crystal & symmetry & case & method & remark & result \\
\hline
Al(CH3)2Cl adsorbed on Al/Ir-terminated IrAl(110) precovered with 2.9 CH2CHCH2 per nm² & - & 1.02 nm² cell & rev-vdW-DF2 & - & shortest adsorbate-to-substrate Al–Ir bond distance 2.44 Å; nearest-neighbour distance from adsorbate Al to surface Al 3.01 Å; shortest adsorbate-to-substrate C–Ir bond distance 2.21 Å; length of the longest Al-C bond within the adsorbed species 2.44 Å; Al-H bond length of the adsorbed species 1.98 Å; Al-Cl bond length of the adsorbed species 2.23 Å \\
4H-carborundum & P6₃mc & S-C pair (S_C–Cᵢ), 4H polytype, charge +1, spin 1/2, on the hexagonal site of C, about C1 symmetry, nucleus: Si with 3 C at 1.80 to 1.85 Å and 1 S at 2.19 Å, 2.31 Å from the atom with the most spin & PBEsol on HSE06 geometries & the isotropic part lacks core polarization & ²⁹Si isotropic hyperfine coupling constant -59.1 MHz; anisotropic ²⁹Si hyperfine constant b (A∥ = a + 2b) -4.70 MHz \\
reaction MoH2Cp2* → MoHCp2* + H* on Si-terminated tetragonal MoSi2(112) precovered with 4.8 I per nm² & - & slab area 1.65 × 10⁻¹⁴ cm² per cell & harmonic transition-state theory on rev-vdW-DF2 & this method missed its lab check on clean surfaces' barriers; the surface itself rearranges; the layer rearranges into a higher form than its reference, and a lower one may exist; may be too fast, as any rise to the separated fragments isn't counted & log10(kf/s⁻¹) at 200 °C 7.4; log10(kf/s⁻¹) at 300 °C 8.3; log10(kf/s⁻¹) at 400 °C 9.0 \\
a regular Si-O bond near the interface of HfO2 on Si(001) & - & 0.4 Å into the Si from interface 1, the upper (001) face of Si against HfO2, total charge 0, reaction: among the atoms of Si-O + HF, a step that breaks Si-O, Hf-O, O-Hf, O-H, Hf-F, Hf-O, O-Hf, Hf-O and Hf-F and forms Si-F, O-H, O-Hf, O-Hf, Hf-O, Hf-O and O-Hf & hybrid DFT (HSE06) & one path at one site in one model; may include a change elsewhere in the stack; not checked against measurements & energy change from the isolated neutral site and gaseous HF to the initial state -0.69 eV; final-state energy, EFS, with the bare neutral site and HF in the gas phase as the energy zero 1.62 eV \\
extra S atom at the dangling bond of a C atom bound to three Si atoms near the interface of SiO₂ on the (0001) and (000-1) faces of 4H-SiC & - & 4H-SiC(0001̄) C-face/SiO₂, interface no. 2, 1.0 Å on the semiconductor side & hybrid DFT (HSE06) & one site in one model; this method missed its lab check & A_iso(33S) of the atom with the highest spin population, q = 0 21.3 MHz \\
Si(111) terminated with 1 ML F (one per top Si atom) and carrying an extra 6.9 F/nm² & - & removal of one surface atom as SiF4(g), periodic surface cell, 1.15 nm² in area & RPBE//r²SCAN+rVV10 & not checked against measurements; a rebuilt layer, which a real surface needn't reach; an upper bound & ΔE_rem (minimum over sites found, any ligands supplied by the surface) -0.47 eV \\
HfZrO4 & Pc & S on O's site, polar orthorhombic phase, Hf and Zr in alternate (001) planes, charge +3, spin 1/2, on the O site with 2 Hf and 1 Zr at a mean 2.11 Å, about C1 symmetry & r²SCAN on HSE06 geometries & this charge is never the stable one & total hafnium spin population 0.09 electrons; total oxygen spin population 0.47 electrons; total sulfur spin population 0.43 electrons; total zirconium spin population 0.02 electrons \\
PtSi & Pnma & interstitial Cl, having pushed one Pt off its site & RPBE + defect scattering theory & not checked against measurements; the crystal distorts easily, so it may depend on the cell; less reliable, as a host atom has left its site; may depend on the cell's size & isotropic average of the dilute-limit defect resistivity per at.% 68.2 μΩ cm per at.% \\
the gas-phase protolysis SiCl(CH3)3 + HBr → SiBrCl(CH3)2 + CH4 & - & - & PW6B95-D3(BJ)//ωB97X-D3(BJ) & the same calculation in ωB97M-V missed its lab check on activation energies & enthalpy of the singlet transition state relative to the separated reactants at 298 K 135.5 kJ mol⁻¹ \\
ZrCl₄ on AlN(0001) with 0.75 F per top Al atom & - & associative (non-dissociative) adsorption at 1.00 nm⁻² & rev-vdW-DF2//r²SCAN+rVV10 & not checked against measurements; the slab has an unscreened polarization field; a bond of the surface opens & ΔE_ads (negative means binding) -2.85 eV \\
reaction Ru(Me-amd)2(CO)2* → Ru(Me-amd)2(CO)* + CO* on Al-terminated RuAl(100) precovered with 1.9 Me-amd per nm² & - & 1.61 nm² cell, Me-amd: N,N'-dimethylacetamidinate & harmonic transition-state theory on optB88-vdW//rev-vdW-DF2 & the same calculation in rev-vdW-DF2 missed its lab check on clean surfaces' barriers; DFT didn't follow the whole path; may be too fast, as any rise to the separated fragments isn't counted & log10(kf/s⁻¹) at 200 °C 3.9; log10(kf/s⁻¹) at 300 °C 5.6; log10(kf/s⁻¹) at 400 °C 6.8 \\
tetragonal strontium titanium oxide & - & substitutional Mn on the Ti site (Mn_Ti), charge 0, spin 3/2, about C1 symmetry, nucleus: O with 1 Ti at 1.91 Å, 1 Mn at 1.96 Å and 3 Sr at 2.68 to 2.77 Å, 1.96 Å from the atom with the most spin & r²SCAN on HSE06 geometries & some of the distortion may be the host's own; its structure isn't quite that of the measured centre & ¹⁷O CQ -3.35 MHz; net spin within the atom's Voronoi cell 0.016 electrons \\